Computed values

Formula; Case; Functional; Remark; Result
clean Ir(111); band of the Ir-C stretch of CH2 bonded to C and Ir (2 modes per cell) at the reacting site after the step ZnEt* → Zn* + Et* (earlier: ZnEt2 dissociates at its bond to Et), 1.0 nm² cell; rev-vdW-DF2; "not checked against measurements; the product may have lower forms"; infrared band strength per cell for out-of-plane polarisation 0.3 km/mol
(101) surface of α-cristobalite SiO2 with 4.9 Q³ silanols/nm²; band of the O-H stretch of weakly hydrogen-bonded OH bonded to Si (one mode per cell) at the reacting site after the step O-H* + SiMe3(NEt2) → O-SiMe2(NEt2)* + CH4, 1.6 nm² cell; rev-vdW-DF2; "not checked against measurements; the product may have lower forms"; infrared band strength per cell for out-of-plane polarisation 5.4 km/mol
(0001) surface of β-Si3N4 bearing 6.0 NH2 and 6.0 NH per square nanometer; "band of the symmetric Ru-C stretch of CH bonded to two C and Ru (mixed with the skeletal bend at Ru bonded to five C and N; one mode per cell) at the reacting site after the step N-H* + Ru(EtCp)(dmpd) → N-Ru(EtCp)* + Hdmpd (dmpd = 2,4-dimethylpentadienyl), 1.5 nm² cell"; DFT-PBEsol; "not checked against measurements; the product may have lower forms; less sure, as it couples to atoms that were held; rough, from few k-points"; IIR per cell (in-plane, x + y) 36 km/mol
Si(110), with one H on each top Si atom; "band of the rock of CH3 bonded to Si (the 3rd highest in wavenumber of 3 such; one mode per cell) at the reacting site after the step Si-H* + SiMe3(NMe2) → Si-SiMe3* + HNMe2, 1.3 nm² cell"; DFT-PBEsol; "not checked against measurements; the product may have lower forms"; infrared band strength per cell for out-of-plane polarisation 0.0 km/mol
clean Ru(0001); band of the umbrella of CH3 bonded to N (one mode per cell) at the reacting site after the step NMe2* → MeN=CH2* + H* (earlier: NMe2 is adsorbed alone), 1.0 nm² cell; r2SCAN+rVV10; "not checked against measurements; the product may have lower forms"; infrared band strength per cell for out-of-plane polarisation 0.0 km/mol
hydroxylated α-Al2O3(0001) slab bearing 15.3 bridging OH per square nanometer of surface; "band of the Al-O stretch of OH bonded to two Al (the higher in wavenumber of 2 such; 3 modes per cell) at the reacting site after the step O-H* + Hf(MeCp)2Me(OMe) → O-Hf(MeCp)2(OMe)* + CH4, 1.4 nm² cell"; r2SCAN+rVV10; "not checked against measurements; the product may have lower forms"; infrared band strength per cell for out-of-plane polarisation 120 km/mol
hydroxylated monoclinic HfO2(001) slab carrying 7.6 bridging OH groups per square nanometer; "band of the Hf-Cl stretch of Cl bonded to Hf (mixed with the Hf-O stretch of OH bonded to two Hf; one mode per cell) at the reacting site before the step O-H* + (O)2HfCl2* → (O)3HfCl* + HCl (earlier: HfCl4 binds at O-H and loses Cl as HCl, then the grafted group loses Cl as HCl to another O-H; one surface proton had also moved), 1.1 nm² cell"; DFT-PBEsol; "not checked against measurements; less sure, as it couples to atoms that were held"; infrared band strength per cell for out-of-plane polarisation 15 km/mol
adsorbate-free InP(110); band of the In-Cl stretch of Cl bonded to In (one mode per cell) at the reacting site after the step MoO2Cl2 → MoO2Cl* + Cl*, 1.5 nm² cell; rev-vdW-DF2; "not checked against measurements; the product may have lower forms"; infrared band strength per cell for out-of-plane polarisation 5.0 km/mol
clean Mo(110); band of the antisymmetric C-H stretch of CH3 bonded to C (one mode per cell) at the reacting site before the step Et* + H* → C2H6 (earlier: C2H6 dissociates at a bond to H), 1.1 nm² cell; r2SCAN+rVV10; not checked against measurements; infrared band strength per cell for out-of-plane polarisation 0.0 km/mol
W(110) covered by half a monolayer of O in 3-fold hollow sites with (2×1) periodicity; "band of the rock of CH3 bonded to Si (the highest in wavenumber of 3 such; 3 modes per cell) at the reacting site after the step SiMe3(NMe2) → SiMe3* + NMe2*, 1.1 nm² cell"; DFT-PBEsol; "not checked against measurements; the product may have lower forms"; infrared band strength per cell for out-of-plane polarisation 55 km/mol
Cl-terminated Ge(111) (one Cl per surface Ge atom); band of the Ge-Cl stretch of Cl bonded to Ge (9 modes per cell), 1.2 nm² cell; r2SCAN+rVV10; not checked against measurements; infrared band strength per cell for out-of-plane polarisation 53 km/mol
amorphous InGaZnO4 slab bearing 6.9 OH per square nanometer of surface; "band of the Hf-O stretch of O bonded to Hf and two Zn (mixed with the symmetric Zn-O stretch of O bonded to Hf and two Zn; one mode per cell) at the reacting site before the step O-HfCl3* + H2O → O-HfCl2(OH)* + HCl (earlier: HfCl4 binds at O-H and loses Cl as HCl), 1.2 nm² cell"; r2SCAN+rVV10; "not checked against measurements; one small patch, and a learned potential made the glass; other bonds also changed, which the equation doesn't show"; infrared band strength per cell for out-of-plane polarisation 84 km/mol
clean (001) surface of Si0.25Ge0.75, 2×1-reconstructed; band of the symmetric B-H stretch of BH2 bonded to Si (one mode per cell) at the reacting site after the step BH3(g) → BH2* + H* (at the two atoms of one dimer (bare Si and bare Si)), 2.5 nm² cell; rev-vdW-DF2; "not checked against measurements; the product may have lower forms"; infrared band strength per cell for out-of-plane polarisation 25 km/mol
clean Pt(111); band of the antisymmetric Mo-Cl stretch of Cl bonded to Mo (one mode per cell) at the reacting site after the step MoO2Cl2 → MoOCl2* + O*, 1.1 nm² cell; DFT-PBEsol; "not checked against measurements; the product may have lower forms"; infrared band strength per cell for out-of-plane polarisation 0.1 km/mol